Calculated properties

1. InGaZnO4 in a low-density amorphous state at 4.75 g/cm³, O atom (bonded to 2 Ga and 1 Zn; 3.24 Å from the defect) at interstitial H (charge +1; as a hydroxyl; nearest metals Zn at 2.6 Å, In at 2.6 Å, In at 2.7 Å, Ga at 3.3 Å and Ga at 3.6 Å): LAK on r2SCAN geometries (remark: such values missed their lab check; a learned potential made the glass; includes a lasting rearrangement of the glass) ¹⁷O quadrupole coupling constant (C_Q) 5.37 MHz